Calculated properties

## Ra2MgF6 in I4/mmm
DFT-PBEsol results
static dielectric constant: 13.7